[PBEsol] one Co adatom on 0.25 ML N/Cu(100) (remark: not checked against measurements; the adatom is metastable, as it's lower once it enters or rearranges the surface; the added element's arrangement is assumed): activation energy for adatom hopping along the easiest direction = 0.364 eV
[r2SCAN+rVV10] a single Cl adatom on Zr(0001) (remark: this method missed its lab check on barriers; the slab's magnetism may be an artefact): activation energy for adatom hopping along the easiest direction = 0.255 eV